Simulation summary

Task: estimate the r2SCAN+U result for Ba2CuScO4 [#123].
Answer: relative weight of four-phonon processes in the scattering of heat-conducting phonons at room temperature (r2SCAN+U Boltzmann transport) 13.0 %

Task: estimate the r2SCAN+U result for Y2MnFeO6 [P21/c] (temperature: 300, grain: 50).
Answer: relative weight of four-phonon processes in the scattering of heat-conducting phonons at room temperature (r2SCAN+U Boltzmann transport) 5.2 %, mean free path at which the normalized cumulative κph reaches 0.5 at room temperature in r²SCAN+U BTE calculations 39.1 nm and normalised phonon thermal conductivity κph/κph,bulk at grain size d = 50 nm and T = 300 K (r2SCAN+U) 59.4 %

Task: estimate the r2SCAN+U result for galaxite (manganese aluminate) (temperature: 300).
Answer: relative weight of four-phonon processes in the scattering of heat-conducting phonons at room temperature (r2SCAN+U Boltzmann transport) 3.0 % and mean free path at which the normalized cumulative κph reaches 0.5 at room temperature in r²SCAN+U BTE calculations 58.3 nm

Q: What does r2SCAN+U give for brunogeierite (iron orthogermanate)?
A: The relative weight of four-phonon processes in the scattering of heat-conducting phonons at room temperature (r2SCAN+U Boltzmann transport) is 3.1 %.

Task: estimate the r2SCAN+U+rVV10 result for calcite-type vanadium borate.
Answer: relative weight of four-phonon processes in the scattering of heat-conducting phonons at room temperature (r2SCAN+U Boltzmann transport) 3.2 %, mean free path at which the normalized cumulative κph reaches 0.5 at room temperature in r²SCAN+U BTE calculations 47.4 nm and r²SCAN+U+vdW polycrystal-to-single-crystal lattice thermal conductivity ratio at room temperature and 50 nm grain size 49.9 %

Task: estimate the r2SCAN+U result for LaMoO3 [#62] (temperature: 300).
Answer: relative weight of four-phonon processes in the scattering of heat-conducting phonons at room temperature (r2SCAN+U Boltzmann transport) 8.0 % and mean free path at which the normalized cumulative κph reaches 0.5 at room temperature in r²SCAN+U BTE calculations 41.1 nm